First-principles data

r²SCAN+rVV10 predicts that an intermetallic YbNiAl(10-10) slab in P-62m (11.4 Å thick film) (remark: doubtful) has a density of states within about 0.2 eV of the Fermi level of 1.626 states/eV per atom.
hybrid DFT (HSE06) predicts that an intermetallic LaPt$_4$CuGa$_2$(11-20) slab in R-3m (4.2 Å thick film) (remark: doubtful) has a density of states within about 0.2 eV of the Fermi level of 0.388 states/eV per atom.
DFT (r2SCAN) predicts that the (11-20) surface of AlNbCN in P3m1 (4.8 Å film) has a density of states within about 0.2 eV of the Fermi level of 0.237 states/eV per atom.
hybrid DFT (HSE06) predicts that an intermetallic PdAu$_8$(110) slab in I4/mmm (6.1 Å thick film) (remark: doubtful) has a density of states within about 0.2 eV of the Fermi level of 0.272 states/eV per atom.
HSE12s gives an intermetallic Ru$_5$PdGa$_6$(001) slab in Immm (19.1 Å thick film) a density of states within about 0.2 eV of the Fermi level of 0.346 states/eV per atom.
DFT (r2SCAN) gives a U$_2$SbN$_2$(100) slab in I4/mmm (5.7 Å thick film) a density of states within about 0.2 eV of the Fermi level of 0.533 states/eV per atom, a spin polarisation near the Fermi level of 86.66 % and a largest spin moment on one atom of 1.995 μB.
mBEEF gives an intermetallic HfIrSn(110) slab in F-43m (4.5 Å thick film) a density of states within about 0.2 eV of the Fermi level of 1.374 states/eV per atom.
DFT (PBEsol) predicts that the (001) surface of AuCu3In in Imma (19.1 Å film) has a density of states within about 0.2 eV of the Fermi level of 0.292 states/eV per atom.
WC gives V4Pd in Fmmm a density of states within about 0.2 eV of the Fermi level of 1.199 states/eV per atom.
DFT (r2SCAN) gives Nb in Cccm a density of states within about 0.2 eV of the Fermi level of 1.006 states/eV per atom.
v2-sregTM gives the (110) facet of iridium nickel silicide (IrNiSi) in F-43m (7.7 Å thick film) a density of states within about 0.2 eV of the Fermi level of 0.615 states/eV per atom.
DFT (PBEsol) predicts that the (10-10) surface of HfPdNiAl in P63mc (10.8 Å film) has a density of states within about 0.2 eV of the Fermi level of 0.593 states/eV per atom.